Simulation summary

With r2SCAN, we obtain for Mo_{i} migration in TiO2 (titanium dioxide) in I41/amd (anatase, +4 charge state) (remark: If the spin changes on the way, to 2 unpaired electrons, the barrier in r2SCAN could be as low as 1.45 eV; If the spin changes on the way, to 2 unpaired electrons, the barrier in HSE06 could be as low as 1.45 eV) a barrier to long-range migration in three dimensions of 1.78 eV.
Calculations on P migration by the interstitial mechanism in ZnTe in F-43m (zinc-blende, charge -1) with HSE06 (remark: The final single points moved r2SCAN's barrier by -0.15 eV, so it depends on the k-points, or on which electronic state a run finds) yield a migration energy barrier E_mig (for transport at least along [1 0 -1]) of 0.56 eV.
With RPA+ on HSE06's orbitals, we obtain for Ti_{i} migration in AlAs (aluminum arsenide) (+1 charge state, unpaired electrons: 3) an E_mig for diffusion in three dimensions of 1.96 eV.
Calculations on H_{i} migration in Ga2O3 (gallium oxide) in C2/m (β-phase, +1 charge state) with HSE06 yield a migration barrier Em in the [0 1 0] direction of 0.38 eV.
Calculations on Zr_{i} migration in SiC (silicon carbide) (3C, +2 charge state) with RPA+ on r²SCAN's orbitals (remark: If the spin changes on the way, to 2 unpaired electrons, the barrier in r2SCAN could be as low as 1.84 eV; r2SCAN's gap at that k-point is only 0.17 eV in one structure, and the RPA is unsure at small gaps; r2SCAN's own value at that k-point differs by 0.54 eV from that with the cell's usual sampling, so the defect's levels disperse or its state differs; this method missed its lab check) yield an E_mig for diffusion in three dimensions of 1.89 eV.
Calculations on Au migration by the interstitial mechanism in GaP in F-43m (zinc-blende, charge -1) with r2SCAN yield a barrier to long-range migration in three dimensions of 1.08 eV.
Calculations on Ni_{i} migration in Si (silicon) (neutral) with HSE06 yield an E_mig for diffusion in three dimensions of 0.14 eV.
Calculations on P_{i} migration in Ge (germanium) (+1 charge state) with r2SCAN yield a barrier to long-range migration in three dimensions of 0.38 eV.
With RPA+ on HSE06's orbitals, we obtain for O migration by the interstitial mechanism in BN (hexagonal, charge -2) (remark: this method missed its lab check) a migration energy within the (0 0 1) plane of 0.39 eV.
With r2SCAN, we obtain for Cr migration by the vacancy mechanism in Rh in Fm-3m (fcc, on Rh's site, paired with a vacancy of Rh) a barrier to long-range migration in three dimensions of 1.71 eV, a highest transition state energy for dopant hopping of 1.22 eV, a diffusion activation energy Q of 3.59 eV, an energy required to form a vacancy of 1.81 eV and a vacancy–solute binding energy (positive values indicate attraction) of -0.07 eV.
Calculations on Sb_{i} migration in C (carbon) (diamond-cubic, neutral, unpaired electrons: 1) with r2SCAN yield an E_mig for diffusion in three dimensions of 5.75 eV.
With r²SCAN on a learned potential's paths, we obtain for Ca vacancy (V_{Ca}) diffusion in CaWO4 (calcium tungstate) in I41/a (ion charge: 2, path: the easiest) a migration barrier of 1.94 eV.